r2SCAN+rVV10 run on lithium sulfide (111) on tetragonal lead titanate (100), fit 2 finished: work of separation W_sep = 0.850 J/m^2, smallest cross-interface atomic separation = 1.91 Å, interfacial dipole shift = -0.929 eV
r2SCAN+rVV10 run on molybdenum(110) on beryllium(0001) finished: work of separation W_sep = 4.62 J/m^2, smallest cross-interface atomic separation = 2.27 Å, interfacial contact potential = -0.767 eV
r2SCAN+rVV10 run on hexagonal niobium nitride (10-11) on Cu3Sn(001) finished: work of separation W_sep = 2.80 J/m^2, smallest cross-interface atomic separation = 2.14 Å, interfacial contact potential = -0.989 eV
r2SCAN+rVV10 with HSE06 band edges run on SrSn(010)/zinc selenide (110) (remark: this method failed a lab check: a barrier's change between two metals on one substrate) finished: n-type Schottky barrier = 0.351 eV, p-type Schottky barrier = 1.99 eV
r2SCAN+rVV10 with HSE06 band edges run on vertical MoSTe/palladium diselenide heterostructure of monolayers (remark: this method failed a lab check: barrier for holes) finished: E_v(PdSe2) - E_v(MoSTe) = -1.11 eV
r2SCAN+rVV10 run on hafnium disulfide (0001) on KErTe2(10-14) finished: work of separation W_sep = 0.280 J/m^2, smallest cross-interface atomic separation = 3.39 Å, interfacial dipole shift = 0.384 eV
r2SCAN+rVV10 run on lead(110) on aluminum nitride (11-20) (remark: this method failed a lab check: work of separation) finished: work of separation W_sep = 0.628 J/m^2
HSE06 + SOC run on InxGa1−xAs (x = 0.625)/In0.5625Al0.375Ga0.0625As0.3125P0.6875, coherently strained to (001)-oriented InP finished: E_c(In0.5625Al0.375Ga0.0625As0.3125P0.6875) - E_c(In0.625Ga0.375As) = 0.719 eV, E_v(In0.625Ga0.375As) - E_v(In0.5625Al0.375Ga0.0625As0.3125P0.6875) = 0.418 eV, theoretical band gap of In0.625Ga0.375As = 0.536 eV, theoretical band gap of In0.5625Al0.375Ga0.0625As0.3125P0.6875 = 1.67 eV
r2SCAN+rVV10 run on HoHg(110) on sodium chloride (100) finished: smallest cross-interface atomic separation = 2.89 Å, interfacial dipole shift = 1.72 eV
r2SCAN+rVV10 with HSE06 band edges run on vertical WSSe/PtSSe heterostructure of monolayers finished: E_c(WSSe) - E_c(PtSSe) = 0.536 eV
HSE06 + SOC run on Si1−xGex (x = 0.90625)/GaP1−xSbx (x = 0.3125), coherently strained to (110)-oriented GaAs finished: E_v(Si0.09375Ge0.90625) - E_v(GaP0.6875Sb0.3125) = 0.369 eV, theoretical band gap of Si0.09375Ge0.90625 = 0.745 eV, theoretical band gap of GaP0.6875Sb0.3125 = 1.48 eV
r2SCAN+rVV10 with HSE06 band edges run on scandium monosulfide (100)/magnesium sulfide (100) (remark: this method failed a lab check: a barrier's change between two metals on one substrate) finished: n-type Schottky barrier = 0.488 eV, p-type Schottky barrier = 3.35 eV
r2SCAN with hybrid band edges run on a-Zr0.6Ca0.4O1.6/4H-SiC (remark: a learned potential made the glass) finished: hole tunneling barrier = 2.33 eV
r2SCAN+rVV10 with HSE06 band edges run on sodium bromide (100)/cesium germanium iodide (11-20) stack, fit 2 finished: E_v(NaBr) - E_v(CsGeI3) = -1.61 eV, E_c(NaBr) - E_c(CsGeI3) = 2.66 eV
r2SCAN+rVV10 run on indium arsenide (110) on zinc telluride (110) finished: work of separation W_sep = 1.11 J/m^2, smallest cross-interface atomic separation = 2.42 Å, interfacial dipole shift = -0.0772 eV
r2SCAN+rVV10 run on Pnma SrHfO3(010) on Pm-3m CsPbCl3(100) finished: work of separation W_sep = 1.18 J/m^2, smallest cross-interface atomic separation = 2.45 Å, interfacial dipole shift = -0.517 eV
r2SCAN+rVV10 run on hafnium disilicide (010) on magnesium oxide (100), fit 2 finished: smallest cross-interface atomic separation = 1.92 Å, interfacial dipole shift = 2.11 eV
r2SCAN+rVV10 with HSE06 band edges run on potassium bromide (100)/AgYTe2(001) stack, fit 2 finished: E_v(KBr) - E_v(AgYTe2) = -2.76 eV, E_c(KBr) - E_c(AgYTe2) = 1.32 eV
r2SCAN+rVV10 with HSE06 band edges run on Pm-3m CsHgF3(110) on C2/c ZrMo2O8(001) finished: E_v(CsHgF3) - E_v(ZrMo2O8) = 0.745 eV, E_c(CsHgF3) - E_c(ZrMo2O8) = -1.25 eV
r2SCAN+rVV10 run on Pm-3m LaPd3(111) on P63/mmc BN(0001) (remark: this method failed a lab check: work of separation) finished: work of separation W_sep = 0.512 J/m^2
r2SCAN+rVV10 run on ruthenium dioxide (100) on ytterbium(110) finished: work of separation W_sep = 9.21 J/m^2, smallest cross-interface atomic separation = 2.12 Å
r2SCAN+rVV10 with HSE06 band edges run on sodium iodide (100)/Ag2ZnSiS4(010) stack finished: E_v(NaI) - E_v(Ag2ZnSiS4) = -0.319 eV, E_c(NaI) - E_c(Ag2ZnSiS4) = 1.17 eV
r2SCAN+rVV10 run on cubic zinc sulfide (100) on thulium oxyiodide (001) finished: work of separation W_sep = 0.352 J/m^2, smallest cross-interface atomic separation = 3.32 Å, interfacial dipole shift = 0.728 eV
r2SCAN+rVV10 with HSE06 band edges run on yttrium oxyfluoride (0001)/ceria(111) stack finished: E_v(YOF) - E_v(CeO2) = 0.211 eV, E_c(YOF) - E_c(CeO2) = 3.39 eV
r2SCAN run on alpha-WB in I41/amd finished: mass density = 15.63 g cm⁻³, energy above the convex hull of competing phases = -62 meV per atom, cohesion energy = 7.46 eV per atom, D(E_F) = 0.28 per eV per atom [experiment: density 15.2 g/cm³ (298 K), cohesive energy 7.73 eV per atom (tetragonal, atomization energy from thermochemical data at 298 K)]
r2SCAN+rVV10 run on MgInIO6 in P321, (30-32) surface (remark: about 1.6 eV more on a face of like energy) finished: IE (semilocal DFT) = 7.20 eV, semi-local DFT electron affinity (EA) = 4.75 eV
r2SCAN+rVV10 run on silver bromide (100) on cubic cadmium sulfide (100) finished: work of separation W_sep = 0.842 J/m^2, smallest cross-interface atomic separation = 2.61 Å, interfacial dipole shift = -0.00754 eV
r2SCAN with hybrid band edges run on a-La0.6Al0.4O1.5/4H-SiC (remark: a learned potential made the glass; this method failed a lab check: barrier for electrons) finished: electron tunneling barrier = 0.584 eV
a dielectric-dependent hybrid + SOC run on SrTiO3/SrZr0.5Sn0.5O3 on GdScO3(001) (remark: this method failed a lab check: barrier for electrons) finished: E_c(SrZr0.5Sn0.5O3) - E_c(SrTiO3) = 2.45 eV
r2SCAN+rVV10 run on magnesium fluoride (110) on SiC2N4(110) finished: smallest cross-interface atomic separation = 2.19 Å
r2SCAN+rVV10 run on silver(111) on indium fluoride (0001) (remark: this method failed a lab check: work of separation) finished: work of separation W_sep = 0.593 J/m^2
r2SCAN+rVV10 run on lanthanum fluoride selenide (10-10) on orthorhombic cesium lead bromide (010) finished: work of separation W_sep = 0.505 J/m^2, smallest cross-interface atomic separation = 2.35 Å, interfacial dipole shift = -1.35 eV